[SG4] CGe₂Si (space group No. 6), In_Si (next to 3 C), sublattice concentration 1/6 (remark: doubtful: the average over energy may be far from the value at the Fermi level itself, and can even change the other way): density of states within about 0.4 eV of the Fermi level = 0.099 states/eV per atom
[LDA] Al₄Pt₂Ti (space group No. 166), (10-11) face, film 10.9 angstroms in thickness: density of states within about 0.2 eV of the Fermi level = 0.648 states/eV per atom, largest spin moment on one atom = 0.001 μB
[HISS] C₃Hf₂NTi₂ (space group No. 166): theoretical band gap = 0.00 eV
[HSE06] C₂CrMo₂N₄Nb₃ (space group No. 8) (remark: doubtful): energy of mixing from Nb3Mo2CrN6 and Nb3Mo2CrC6 in the C2/m structure = -8.599 meV/atom
[PBEsol] MoNbW, (110)-cut slab, ~8 Å slab cut parallel to {10-10} of the hexagonal parent structure, with Co occupying the outermost W sites: density of states within about 0.2 eV of the Fermi level = 1.014 states/eV per atom
[N12] S₂SeTe₂Zn₅ (space group No. 160): mean electron effective mass = 0.12 electron masses
[HSE06] CoCuIrRh (space group No. 156), (11-20) face, film 6.6 angstroms in thickness: theoretical band gap = 0.00 eV
[OFR2] AgAu3Sn (space group C2/c), (110) surface, 9.1 Å film: density of states within about 0.2 eV of the Fermi level = 0.263 states/eV per atom